First-principles data

[r2SCAN+rVV10] LiBF₄ in Cmcm, orthorhombic: low-frequency dielectric constant = 5.1
[r2SCAN, with HSE06's ε∞] Gd2TiO5 in Pnma: low-frequency dielectric constant = 15.7
[DFT (r2SCAN)] TlYO₃ in P6₃cm, hexagonal: low-frequency dielectric constant = 14.5
[r2SCANh] Zn₃Ge₂As₄P₂H₄ in I-42d, tetragonal: low-frequency dielectric constant = 9.9